Simulation summary

compound; space group; system; functional; remark; result
ordered In0.8Ga0.2P(100); I-4m2; 4.1 Å film; vdW-DF2; -; E_vac − E_VBM 5.6 eV
Au8AgIn2; Immm; -; PET-MAD-S 1.6 (machine-learned potential); -; average volume per atom 19 Å3/atom
Hf2Zr5C7; R-3m; neutral point defect Va_C (site 3 of 4), 42-atom cell, from the pure elements; MACE-MPA-0 (machine-learned potential); -; formation energy E_f 1.1 eV
beta-NiAl; -; point defect Mg_Ni, 1 in 16; LDA; doubtful: it includes the strain energy of another functional's geometry; energy of substitution 2.5 eV
Ba4PBiO; I4mm; Sb substituting for Bi, 1 in 5; r2SCAN+D3(BJ)-ATM; -; "computed max. energy gap near E_F 0.889 eV; computed energy of the lowest unoccupied state relative to the highest occupied state 0.889 eV"
ordered Mg0.25Cd0.75Se; P-43m; point defect P_Se, 1 in 16; HSE06; -; "computed max. energy gap near E_F 1.780 eV; computed energy of the lowest unoccupied state relative to the highest occupied state 0.000 eV"
ScSe; P63/mmc; point defect I_Se (site 1 of 2), 1 in 16; r2SCAN; -; DOS near E_F (about ±0.4 eV) 0.551 states/eV per atom
Ni4Au2CuAgPb8; C2/m; -; r2SCAN; -; "density ρ 12.01 g/cm3; nearest-neighbor distance averaged over all atoms 2.665 Å; unit cell dimension a 10.64 Å; b 8.608 Å; length of lattice vector c 9.117 Å; ∠(a, c) of the conventional cell 125.6 deg"
Ir7In; Fm-3m; neutral point defect Va_Ir (next to 2 In and 10 Ir), 32-atom cell, Ir-rich; LAK; doubtful: it includes the strain energy of another functional's geometry; formation energy E_f 0.9 eV
YCo2In; Pmma; Ag substituting for In, 1 in 8; r2SCAN; doubtful; total spin moment per cell 26.72 Bohr magnetons
Sr8ZnBi5; I-4; neutral point defect Zn_Bi (site 1 of 2), 28-atom cell; HSE03; -; DOS near E_F (about ±0.4 eV) 0.545 states/eV per atom
Hf3Zn2; P4/mmm; (101) surface, 9.5 Å film; r2SCAN; -; computed VBM–CBM gap 0.0 eV